[r2SCAN] Zn4HgS2Te3 in R3m, +0.5% (0001) biaxial strain: E_strain = 0.352 meV per atom, mean in-plane stress (negative in compression) = 0.483 GPa
[MEAM (force field)] Co7Fe in Fm-3m, +2% (001) biaxial strain: E_strain = 6.402 meV per atom, mean in-plane stress (negative in compression) = 4.392 GPa
[r2SCAN] CuK4RbAs2 in R-3m, constrained to the RbK4CuSb2 lattice: C33 = 6.91 GPa, C44 = 2.70 GPa, Poisson's ratio νH in the Hill approximation = 0.259, aggregate compressional wave velocity VP = 2.225 km s⁻¹, transverse sound velocity vt of the polycrystalline aggregate = 1.269 km s⁻¹, elastic-constant Debye temperature TD = 126.6 K
[PET-OMat-S (machine-learned potential)] Ni2Pt2CoRu3 in Pmmm: minimum optical phonon frequency ω_min at the Γ point (imaginary modes negative) = 93.50 cm-1
[DD-r2SCANH] C18H12N4 in P-1: calculated electronic band gap = 3.24 eV
[PBEsol+DMFT] RhSr2H5 in I4mm: calculated electronic band gap = 0.60 eV
[MACE-MPA-0 (machine-learned potential)] TiNi4Ga3 in I4/mmm: minimum optical phonon frequency ω_min at the Γ point (imaginary modes negative) = 90.98 cm-1
[PET-OMAD-S (machine-learned potential)] Zr2PdAuGa2 in P3m1, P3m1 order with 25% unlike pairs: V/N = 17.3 Å³/atom
[r2SCAN+D3(BJ)] CBrN in Pmmn, P = 1.5 GPa (remark: doubtful): direction-averaged hole mass mh (harmonic mean) = 1.484 mₑ
[PBEsol] Mo3NbTa2 in R-3m: V/N = 17.0 Å³/atom
[r2SCAN] CsICl6 in R-3 (remark: doubtful): effective mass of electrons = 1.33 mₑ
[WC] TiNi5Cu2 in I4/mmm, +1.6% biaxial strain in the (001) plane (remark: doubtful: the average over energy may be far from the value at the Fermi level itself, and can even change the other way): density of states within about 0.2 eV of the Fermi energy = 0.673 states/eV per atom